rev-vdW-DF2//PBE0-D3(BJ) run on gas-phase reaction SiF2(CH3)2 → SiF2(CH2)(CH3) + H (remark: not checked against measurements) finished: ΔH_298K of reaction = 428.1 kJ mol⁻¹
r2SCAN+rVV10 run on β-Si3N4(0001) surface with 6.0 NH2 groups and 6.0 NH groups per nm², etch step (*N)2(*NH)Si(OH) + HCOOH(g) → (*N)(*NH)Si(OCHO)(OH) + *NH (HCOOH breaking the Si-N back bond (to *N)), computational cell spanning 1.50 nm² in the surface plane (remark: not checked against measurements) finished: energy change on adsorption of the intact reactant (negative if bound) = -0.75 eV, energy change on forming the product from the separated reactants = 1.01 eV, net energy change from non-interacting reactants to product at the preferred site among those tested = 0.20 eV
r2SCAN + one-dimensional multiphonon theory with HSE06 coupling run on 4H-carborundum, C-site vacancy (V(C)), at the k site of the C sublattice, magnetization 1 μB (charge state +1) and 0 μB (charge state 0), metastable geometry in charge state 0 (remark: a lower electronic state was found; from an extrapolated curve; such values missed their lab check badly, and real capture can be far faster) finished: direct multiphonon-emission cross section for valence-band hole capture at 300 K, q = 0 = 7.4e-17 cm²
rev-vdW-DF2 on r2SCAN+rVV10 geometries run on P-doped silica glass (PSG, atomic P/Si = 1/8, Si32P4O74 supercell), one CO2 molecule, most favorable site in one cell, center to nearest glass atom 2.86 Å before insertion, shortest contact after insertion 2.83 Å for C–O (remark: not checked against measurements; the glass is a bond-switching model) finished: E_sol (vs. free gas, < 0 if bound) = -0.36 eV
LAK + Boltzmann transport with a constant mean free path run on Ru5Si3 in Pbam, r²SCAN meta-GGA geometry, axes labelled b, a, c from longest to shortest (remark: the same calculation in r2SCAN missed its lab check; the mean Hall coefficient's sign depends on the scattering that is assumed; so anisotropic that a polycrystal's value can lie far from the mean) finished: normal Hall coefficient at 295 K (low field along a, negative for n-type conduction) = 0.463 ×10⁻¹⁰ m³/C, ordinary R_H at 295 K (H ∥ b, low-field limit, negative if electron-like) = 0.037 ×10⁻¹⁰ m³/C, low-field ordinary Hall coefficient R_H at 295 K for B ∥ c = -2.46 ×10⁻¹⁰ m³/C, low-field ordinary Hall constant at 295 K, averaged over field directions (positive if hole-like) = -0.654 ×10⁻¹⁰ m³/C
r2SCAN run on alpha-quartz silicon dioxide, P–vacancy defect pair (P(Si)–V(O)), M_tot = 1 μ_B at q = 0, M_tot = 0 μ_B at q = -1, metastable state at q = -1 (remark: this method missed its lab check) finished: acceptor level (-/0) above E_v = 5.30 eV, acceptor level (-/0) below E_c = 1.31 eV
HSE06-D3(BJ) on r2SCAN+rVV10 geometries run on heterobilayer with SnS2 on top of polar CuInP2Se6, √3×√3 on 1×1 cells, rotated by 30°, the polar layer strained to fit, as the polar layer's dipole switches from away from SnS2 to toward it (remark: not checked against measurements; probably too large, from the D3 term) finished: ΔE/A = -2.07 meV/Å²
r2SCAN+rVV10 run on SiMe2(NMe2)2 adsorbed on bare AlN(10-10), intact molecule, surface coverage 1.08 nm^-2 (remark: at best metastable, as a reacted form is lower in r2SCAN+rVV10) finished: shortest bond from adsorbate N to surface Al = 2.12 Å, largest Δr(Si–N) upon adsorption = 0.098 Å, largest Δr(C–N) upon adsorption = 0.056 Å, largest Δr(Si–C) upon adsorption = -0.025 Å
HSE06 (relaxed in HSE06) run on chlorine incorporated in place of oxygen in an amorphous In-Zn-O network (In-to-Zn ratio of 1 to 3), substituting for O that had Zn neighbors at 1.95, 1.98 and 2.01 Å and one In at 2.22 Å, Fermi energy at the conduction band edge, with respect to ½Cl2 and ½O2 (remark: a learned potential made the glass; not checked against measurements; one site in one model) finished: energy required to form the defect in charge state +1 = 1.93 eV, energy required to form the defect in charge state -1 = 4.91 eV
harmonic transition-state theory on r2SCAN+rVV10//rev-vdW-DF2 run on bond scission of adsorbed AlHCl that gives AlCl* and H* on rhodium (111) (remark: the same calculation in rev-vdW-DF2 missed its lab check on barriers; the slab's lower magnetic state isn't used) finished: lg(k_rev/s⁻¹) at 300 °C, site-normalised, unit coverages = 12.8
r2SCAN run on missing oxygen atom in amorphous Ga-Zn oxide with an Ga-to-Zn atomic ratio of 5:1, realization no. 8 of the 174-atom cell (remark: a learned potential made the glass; not checked against measurements; the RPA puts such levels lower in energy) finished: thermodynamic (+2/0) level measured downwards from the conduction band minimum, with the site optimized separately for each charge state = -0.07 eV
r2SCAN ΔSCF run on melt-quenched amorphous InGaZnO4 (quench rate 3 K/ps), O atom (neighbours Ga at 1.78 Å (which has 4 O), Zn at 2.02 Å (4 O), In at 2.18 Å (5 O); 2.22 Å from the defect) at an O vacancy (charge +2; the missing O was bonded to 2 In and 1 Ga; nearest metals In at 2.5 Å, In at 2.6 Å, Ga at 2.6 Å, Ga at 3.2 Å and Zn at 3.2 Å) (remark: not checked against measurements; a learned potential made the glass; without the cell's charged background, about 0.2 eV higher per unit of positive charge) finished: O 1s core-level binding energy shift relative to the O average in the defect-free film = -0.37 eV